Computed values

DFT-LDA predicts that a nanosheet of GST124 (GeSb2Te4) (remark: doubtful) has an E_vac − E_VBM of 4.74 eV.

SevenNet-0 (machine-learned potential) predicts that NbTaC (#160) has an elastic stiffness c44 of 51.39 GPa, a Poisson's ratio (Voigt–Reuss–Hill average) of 0.371, a v_L (polycrystal) of 5.394 km/s, a S-wave velocity of the polycrystalline material of 2.444 km/s and an elastic Debye temperature θ_D of 338.7 K.

DFT-LDA predicts that YAg4In (#216) (ε_biax = -1.5% in the (001) plane) (remark: doubtful) has a density of states N(E) averaged over approximately E_F ± 0.2 eV of 0.087 states/eV per atom.

PET-MAD-S 1.6 (machine-learned potential) predicts that SnSi4Ge5 (I-4) has a Hill-averaged shear modulus G_H of 42.63 GPa, a Young's modulus (Voigt–Reuss–Hill average) of 106.8 GPa, an elastic stiffness c11 of 120.5 GPa, an elastic stiffness c12 of 43.80 GPa, an elastic stiffness c13 of 51.22 GPa and an elastic stiffness c33 of 114.9 GPa.

PBE+SOC gives potassium iodide (KI) (#225) an electron effective mass of 0.33 mₑ. Experimentally, it has an electron mass of 0.4 m_e (band mass, cyclotron resonance).

GGA-PBEsol predicts that BaSrNbZrO6 (Pmmm) has a theoretical density of 6.083 g/cc, an average nearest-neighbor distance ⟨d_NN⟩ of 2.198 Å, a unit cell dimension a of 4.100 Å, a b-axis length of 5.798 Å, a lattice parameter c of 5.799 Å and a Nb-site bond length averaged over the 6 nearest neighbours of 2.023 Å.

GGA-PBEsol predicts that fluorite-type magnesium fluoride (-3% [110] uniaxial strain) has a ΔE vs. the undeformed cell of 1.390 meV atom⁻¹ and a longitudinal stress in uniaxial tension (+) or compression (−) of -1.484 GPa.

PET-OMat-S (machine-learned potential) predicts that MnZnO3 (R32) (-3% biaxial strain in the (0001) plane) has a ΔE vs. the undeformed cell of 18.86 meV atom⁻¹ and a half-trace of the in-plane stress tensor (compression negative) of -10.15 GPa.

r²SCAN predicts that ScAlN2 (#8) (ε_biax = -1.5% in the (010) plane) has a hole effective mass (harmonic mean over directions) of 2.643 mₑ.

GGA-PBE predicts that In2Ga2PAs3 (#8) (remark: doubtful: it includes the strain energy of another functional's geometry) has a heat of formation of -0.25 eV/atom.

GGA-PBEsol predicts that HfTi2VO8 (P2) (+1.6% biaxial strain in the (010) plane) has a highest spin moment of any atom of 0.713 μ_B, a ΔE vs. the undeformed cell of 5.861 meV atom⁻¹ and a half-trace of the in-plane stress tensor (compression negative) of 5.613 GPa.

PW91 predicts that CdZnTe2 (#160) has a cell volume per atom of 32.7 Å^3/atom.

GGA-PBE predicts that Fe2PtPd (P4/mmm) (spins ferromagnetic) has a density of states N(E) averaged over approximately E_F ± 0.4 eV of 0.751 states/eV per atom, a spin polarisation near the Fermi level of -52.08 % and a highest spin moment of any atom of 2.939 μ_B.

r²SCAN predicts that NaCaBr3 (#221) has a theoretical smallest valence-to-conduction band gap at the same k-point of 4.140 eV.

PET-MAD-S 1.6 (machine-learned potential) gives Ga3NPAs (#156) a heat of formation of -0.26 eV/atom.

RPBE gives Sn2HfTiO6 (#123) a heat of formation of -2.14 eV/atom.

HSE06@PBE predicts that zinc metasilicate (ZnSiO3) (#155) (uniaxial ε_[0001] = -3%, ε_⊥ = 0) has a theoretical smallest valence-to-conduction band gap at the same k-point of 6.028 eV.

GGA-PBE predicts that a nanosheet of Sn2SeS3 (+3% equibiaxial in-plane strain) has an average nearest-neighbor distance ⟨d_NN⟩ of 2.657 Å, a z_max − z_min of the atomic positions of 3.211 Å, a shortest S–neighbor distance in the first coordination shell of 2.639 Å and a longest S–X distance (X = first-shell neighbor) of 2.646 Å.

r2SCAN+D3(BJ)-ATM predicts that KLiAu2S2 (#38) has a minimum optical phonon frequency ω_min at the Γ point (imaginary modes negative) of -153.3 cm⁻¹.

GGA-PBE gives CsBaSb4 (Pm) a heat of formation of -0.51 eV/atom.

GGA-PBEsol predicts that CoNiB (#69) (pressure: 8 GPa) has a longest B–X distance (X = first-shell neighbor) of 2.094 Å and a (V − V_0)/V_0 of -2.588 %.

GGA-PBEsol gives CoPd3Ni2 (#38) (+3% biaxial (001) strain at constant perpendicular cell length) an average nearest-neighbor distance ⟨d_NN⟩ of 2.561 Å, a shortest Pd–neighbor distance in the first coordination shell of 2.550 Å and a longest Pd–X distance (X = first-shell neighbor) of 2.728 Å.

r²SCAN gives LaCu2Sn2 (#129) (uniaxial ε_[001] = +4.5%, ε_⊥ = 0) an average nearest-neighbor distance ⟨d_NN⟩ of 2.806 Å, a shortest La–neighbor distance in the first coordination shell of 3.414 Å and a longest La–X distance (X = first-shell neighbor) of 3.676 Å.

PET-OMat-S (machine-learned potential) predicts that V4NbC5 (I4/mmm) has a cell volume per atom of 9.6 Å^3/atom.